bare TiN(100), (1-ethyl-1,4-cyclohexadiene)(ethylbenzene)ruthenium adsorbed on a full inhibitor layer of pyridine (bound by pyridine → C5H4N* + ½ H2; 4.5 per nm²), less one molecule per cell,, 1.78 nm² cell | transition-state theory on r²SCAN+rVV10 (remark: not checked against measurements; its electronic state is in doubt; with estimated vibrations) | lg(k_des/s⁻¹), molecular desorption, T = 150 °C 12.7